1. OH-terminated α-cristobalite SiO2(101) with 4.9 OH nm⁻² as single silanols, reaction O-SiH3* + glycol → O-SiH2(OCH2CH2OH)* + H2 (co-reactant's ligand exchange; following O-H* + SiH3(NiPr2) → O-SiH3* + HNiPr2; the grafted Si is bonded to one O of the surface), 1.63 nm² cell: r²SCAN+rVV10 (remark: this method missed its lab check on barriers; a higher saddle may lie on the way) E(TS) − E(adsorbed reactants) 1.47 eV, ΔETS (vs. separated reactants) 0.38 eV, activation barrier for the reverse reaction, starting from the adsorbed products 1.95 eV